compound & case & functional & remark & NQCC C_Q for ¹⁷O [MHz] \\
\hline
low-density a-InGaZnO$_4$ (ρ = 5.53 g/cm³) & O atom (bonded to 1 Ga and 2 Zn; 3.28 Å from the defect) at an O vacancy (charge +2; the missing O was bonded to 1 Ga and 2 Zn; nearest metals Zn at 2.2 Å, Ga at 2.3 Å, Zn at 2.5 Å, Zn at 3.1 Å and Ga at 3.7 Å) & LAK on r2SCAN geometries & such values missed their lab check; a learned potential made the glass & 4.62 \\